Calculated properties

| compound | symmetry | method | remark | formation energy [eV/atom] | measured |
|---|---|---|---|---|---|
| Ni2Al3 | I4/mmm | PET-OMat-S (machine-learned potential) | - | -0.51 | Ni2Al3 (δ, P-3m1): formation enthalpy = -282.6 kJ/mol |
| orthorhombic Bi1 Co1 Se1 | Pmn2_1 | DFT-LDA | - | -0.17 | - |
| rhombohedral Al1 Bi1 Te1 Zn1 | R3m | DFT-LDA | - | -0.13 | - |
| orthorhombic Ba1 O3 Pt1 | Cmcm | r²SCAN | - | -1.61 | - |
| tetragonal Al1 C1 Sc2 Ti1 | P4/mmm | rev-vdW-DF2 | doubtful: it includes the strain energy of another functional's geometry | -0.63 | - |
| InGa2Al2As5 | R3m | optB88-vdW | doubtful: it includes the strain energy of another functional's geometry | -0.41 | - |
| cubic In1 Ni1 Ru1 Zr1 | F-43m | MACE-MPA-0 (machine-learned potential) | - | -0.36 | - |
| rhombohedral C1 N1 Nb1 Ti1 | R-3m | GGA-PBEsol | - | -1.19 | - |
| HgSiAsH | P3m1 | r2SCAN+rVV10 | - | 0.02 | - |
| cubic Al1 In1 La2 | Fm-3m | HSE | doubtful: it includes the strain energy of another functional's geometry | -0.52 | - |
| tetragonal Bi3 Pd1 Zr2 | P-4m2 | GGA-PBEsol | - | -0.39 | - |
| monoclinic Mo1 Si4 Ti1 | C2/m | GGA-PBEsol | - | -0.56 | - |
| trigonal Ag1 Cd1 Li1 O2 | P3m1 | r²SCAN | - | -0.96 | - |
| tetragonal La1 Mg1 Pd2 Zn1 | I-4m2 | DFT-LDA | doubtful: it includes the strain energy of another functional's geometry | -0.63 | - |
| hexagonal Ir3 La1 Zn2 | P6/mmm | BEEF-vdW | - | -0.45 | - |
| monoclinic As1 Nb3 Si5 | C2 | r2SCAN+SOC | - | -0.49 | - |